Simulation summary

With DFT-PBE, we obtain for Sn3SiC4 [P-43m] a formation energy from the elements of 0.56 eV/atom. Calculations on Mn$_{2}$TiCa$_{2}$O$_{8}$ [C2/m] with DFT-PBEsol yield an average volume per atom of 11.6 Å^3/atom.